Compound & Symmetry & Case & Method & Minimum optical phonon frequency ω$_{min}$ at the Γ point (imaginary modes negative) [cm^-1] \\
\hline
CdI2-type VI2 & P-3m1 & +3% uniaxial strain along [1-100], other dimensions held & MACE-MPA-0+D3(BJ) (machine-learned potential) & 93.97 \\